Calculated properties

| crystal | symmetry | case | theory | remark | result |
|---|---|---|---|---|---|
| Bi3SbTe6 | R3m | (10-17) surface | r2SCAN+D4 | - | surface formation energy 0.40 J m-2 |
| Ba3Ge2B6O16 | P-1 | neutral V_{O} | r²SCAN | - | ΔM_tot per vacancy 0.00 Bohr magnetons |
| ZrV3O9 | P-1 | - | r2SCAN+U | the magnetic order is undecided | magnetization M 0.08 Bohr magnetons per atom |
| melilite-type Sr2Ga2GeO7 | - | - | r2SCAN+rVV10 | - | formation energy -2.55 eV/atom |
| Sc5Si6 | Cmmm | - | r²SCAN | - | formation energy -0.76 eV/atom |
| Cu2ScO4 | C2/c | compare: mixture | RPBE | - | volume V from the Hammer–Hansen–Nørskov functional (RPBE) 10.53 Å3/atom; ΔEf (RPBE) -1.402 eV/atom; maximum local magnetic moment (RPBE) 0.42 Bohr magnetons |
| Ag40Au15Al | P1 | - | r²SCAN | - | G 31 GPa; Young's modulus (Y) 85 GPa |
| CdZn2Te3 | Imm2 | - | r²SCAN | - | bulk elastic modulus 46 GPa |